DFT results

## Fe4Ni3 [C2/m]
MACE-MPA-0 (machine-learned potential) results
atomic volume: 11.6 Å3/atom

## In3GaN4 [C2/m]
PBE results
remark: doubtful: it includes the strain energy of another functional's geometry
E_f: 0.15 eV per atom

## InGaO3(0001) surface [R-3], film thickness 4.7 Å
PBEsol results
electron affinity (EA): 4.02 eV

## MgCuAl2 [Cmcm], neutral aluminum vacancy defect, 32-atom host supercell
PBE results
density of states within about 0.4 eV of the Fermi energy: 0.305 states/eV per atom